Simulation summary

orthorhombic VK2Cl3F(010) [Immm], t_film = 7.3 Å by GGA-PBEsol (remark: not the ground state) -> maximum spin magnetic moment on a single atom 2.294 μB
rhombohedral CoBaS2O8 [R-3] by WC -> maximum spin magnetic moment on a single atom 2.568 μB
rhombohedral Ta2BaAs2O11 [R-3m], germanium replacing arsenic, 25% Ge-doped by r²SCAN (remark: doubtful: the cell's symmetry or starting geometry may have kept it from a lower structure) -> maximum spin magnetic moment on a single atom 0.376 μB
tetragonal PuOI [P4/nmm], ultrathin sheet, layer count 2 by rev-vdW-DF2+SOC -> maximum spin magnetic moment on a single atom 4.611 μB, largest magnitude of the atomic orbital moment μ_L 3.007 μB
orthorhombic Al4VO7 [Cmcm] by r²SCAN -> maximum spin magnetic moment on a single atom 2.406 μB
MoO2, (111) slab, ≈8-Å-thick layer by GGA-PBEsol -> maximum spin magnetic moment on a single atom 1.382 μB
hexagonal Sn2GaFe3 [P6/mmm] by DFT-LDA -> maximum spin magnetic moment on a single atom 1.870 μB
MnGe4Se5 [I4], (110) surface, 12.3 Å film by optPBE-vdW -> maximum spin magnetic moment on a single atom 4.183 μB
trigonal NiMnCl6 [P-31m] by r²SCAN -> maximum spin magnetic moment on a single atom 2.945 μB
rhombohedral CrCsSe2(11-20) [R-3m], t_film = 3.9 Å by r²SCAN -> maximum spin magnetic moment on a single atom 3.111 μB
trigonal FeBaS2O8 [P-3] by GGA-PBEsol -> maximum spin magnetic moment on a single atom 3.491 μB
rhombohedral OsKF6(11-20) [R-3], t_film = 3.8 Å by GGA-PBEsol -> maximum spin magnetic moment on a single atom 2.076 μB
hexagonal PbHgEu [P6_3mc] by PBEsol+SOC -> maximum spin magnetic moment on a single atom 6.569 μB, largest magnitude of the atomic orbital moment μ_L 0.249 μB
hexagonal CmCl3(0001) [P6_3/m], t_film = 6.2 Å by GGA-PBEsol -> maximum spin magnetic moment on a single atom 6.727 μB
monoclinic Tb3Tl2RbS6 [C2/m] by HISS -> maximum spin magnetic moment on a single atom 5.985 μB
orthorhombic VTiO4 [Pca2_1] by mBEEF -> maximum spin magnetic moment on a single atom 1.049 μB
cubic Pt6Cr2B [Fm-3m] by optB86b-vdW+SOC -> maximum spin magnetic moment on a single atom 3.289 μB, largest magnitude of the atomic orbital moment μ_L 0.143 μB
hexagonal MnSr3N3(0001) [P6_3/m], t_film = 13.0 Å by GGA-PBEsol -> maximum spin magnetic moment on a single atom 1.038 μB
VHfTaO6 [P42nm] by HSE -> maximum spin magnetic moment on a single atom 1.671 μB
MgMn2F6 [R-3], (0001) surface, 5.1 Å film by r²SCAN -> maximum spin magnetic moment on a single atom 4.441 μB
tetragonal CrSrF4 [I4/mcm] by TASK -> maximum spin magnetic moment on a single atom 3.860 μB
infinite-layer CuSrO2 [P4/mmm], rhenium replacing strontium, substitution level 1/8 by HSE12 (remark: doubtful: differences from other cells or methods may come from unequal k-meshes, smearings or other settings) -> maximum spin magnetic moment on a single atom 1.437 μB
Bi3TaO7 [C2221], Mo substituting for Ta, 1 in 4 by r²SCAN+D3(BJ) (remark: doubtful: differences from other cells or methods may come from unequal k-meshes, smearings or other settings) -> maximum spin magnetic moment on a single atom 0.527 μB
monoclinic VFrTe2 [C2/c] by r²SCAN+D3(BJ) -> maximum spin magnetic moment on a single atom 2.097 μB